{"compound": "Be1 Ge1 N2", "space_group": "P2_1", "method": "an optimally tuned hybrid (PBE-based)", "tuned percentage of short-range HF exchange [%]": 25.1, "spread of the WF selected for tuning [Å²]": 1.27}
{"compound": "LiGaSe2 (lithium gallium selenide)", "space_group": "I-42d", "method": "an optimally tuned hybrid (PBE-based)", "tuned percentage of short-range HF exchange [%]": 35.5, "spread of the WF selected for tuning [Å²]": 2.25}
{"compound": "S6 Si1 W2", "space_group": "P2", "method": "an optimally tuned hybrid (PBE-based)", "tuned percentage of short-range HF exchange [%]": 6.9, "spread of the WF selected for tuning [Å²]": 4.30}
{"compound": "InAsO4 (indium arsenate)", "space_group": "Pbcn", "method": "an optimally tuned hybrid (PBE-based)", "tuned percentage of short-range HF exchange [%]": 26.0, "spread of the WF selected for tuning [Å²]": 0.96}
{"compound": "Mg1 Pb3 Se4", "space_group": "R-3m", "method": "an optimally tuned hybrid (PBE-based)", "tuned percentage of short-range HF exchange [%]": 23.5, "spread of the WF selected for tuning [Å²]": 5.03}
{"compound": "Bi2 C4 O6", "space_group": "C2/m", "method": "an optimally tuned hybrid (PBE-based)", "tuned percentage of short-range HF exchange [%]": 21.2, "spread of the WF selected for tuning [Å²]": 1.01}
{"compound": "Cu2GaAlO4", "space_group": "P-3m1", "method": "an optimally tuned hybrid (PBE-based)", "tuned percentage of short-range HF exchange [%]": 27.0, "spread of the WF selected for tuning [Å²]": 0.72}
{"compound": "ordered Hg0.5Cd0.5SiAs2", "space_group": "I-4", "method": "an optimally tuned hybrid (PBE-based)", "tuned percentage of short-range HF exchange [%]": 24.0, "spread of the WF selected for tuning [Å²]": 3.81}